{"compound": "silicon monovacancy near the interface of HfO2 with the (001) face of silicon", "system": "3.1 Å into the Si from interface 1, the upper (001) face of Si against HfO2, at a site bonded to 4 Si", "method": "HSE06", "remark": "one site in one model; a metastable level; this method missed its lab check", "defect level (-1/-2) above EV of silicon [eV]": 0.94, "(-1/-2) charge transition level below the CBM of Si [eV]": 0.19, "(-1/-2) charge transition level above the VBM of amorphous HfO2 [eV]": 3.15, "E_CBM(a-HfO2) − ε(-1/-2) [eV]": 2.41}
{"compound": "hydroxylated α-Al2O3(0001) surface with 15.3 bridging OH groups per nm²", "system": "band of the twist of SiH2 bonded to Cl and O (mixed with the bend of OH bonded to two Al; one mode per cell) at the reacting site after the step O-H* + SiH2Cl2 → O-SiH2Cl* + HCl, 1.4 nm² cell", "method": "r2SCAN+rVV10", "remark": "not checked against measurements; the product may have lower forms", "absolute IR intensity A per cell (E-field perpendicular to the surface) [km/mol]": 0.3}
{"compound": "bare (110) face of tungsten", "system": "reaction [C2H3O2]* + MoF6 → F* + [C2H3O2]MoF5* at a full inhibitor layer of acetic acid (bound by AcOH → C2H3O2* + ½ H2; 7.4 per nm²), less one molecule per cell,, 1.48 nm² cell", "method": "r2SCAN+rVV10", "remark": "not checked against measurements; from a constrained structure, not a true saddle; its electronic state is in doubt", "ΔE‡ relative to the separated reactants [eV]": 0.70}
{"compound": "SiH4 on GaN(0001) where there are three F to every four outermost Ga atoms", "system": "coverage 0.95 per nm², intact", "method": "r2SCAN+rVV10", "remark": "the slab has an unscreened polarization field; at best metastable, as a reacted form is lower in r2SCAN+rVV10; a bond of the surface opens", "net Bader charge of the adsorbate [e]": 0.18, "vacuum level shift upon adsorption [eV]": -0.67}
{"compound": "B-doped wurtzite GaN with B on 8.33% of cation sites", "system": "(0001) film at +3% biaxial strain, one quasi-random Ga44B4N48 cell, uniform polarization reversal through the layered hexagonal structure", "method": "LDA", "half the switched polarization along c [μC/cm²]": 129.8}
{"compound": "a free-standing (010) film of 5 cation layers cut from monoclinic (P21/c) Hf0.5Zr0.5O2", "system": "Hf and Zr in alternate planes, bare", "method": "r2SCAN+rVV10", "remark": "not checked against measurements; it may have no barrier to the lower form; only metastable", "average bond length in cation layer 1 from the surface with the higher vacuum level [angstrom]": 2.086, "average bond length in cation layer 2 from the surface with the higher vacuum level [angstrom]": 2.137, "average bond length in cation layer 3 from the surface with the higher vacuum level [angstrom]": 2.131, "average bond length in cation layer 4 from the surface with the higher vacuum level [angstrom]": 2.140, "average bond length in cation layer 5 from the surface with the higher vacuum level [angstrom]": 2.062}
{"compound": "restructured bare (010) surface of β-Ga2O3 following adsorption of 10.2 molecules of HF per square nanometer", "system": "removal of one surface atom as GaF3(g), 1.37 nm² cell", "method": "RPBE//r2SCAN+rVV10", "remark": "not checked against measurements; a rebuilt layer, which a real surface needn't reach; an upper bound", "ΔE_rem (minimum over sites found, any ligands supplied by the surface) [eV]": 2.69}
{"compound": "a single Cu adatom on Cu(100) with Ni in a quarter of its top layer", "method": "r2SCAN+rVV10", "remark": "the added element's arrangement is assumed", "d_min(adatom–Cu) at the saddle point of the lowest-energy hopping path [angstrom]": 2.27, "adatom height at the transition state of the easiest hop, relative to the clean surface's outermost atom [angstrom]": 1.80, "q_Bader at the saddle point of the easiest hop [e]": 0.03, "absolute value of the Hirshfeld-projected spin moment on the adatom, easiest-hop TS [Bohr magnetons]": 0.00}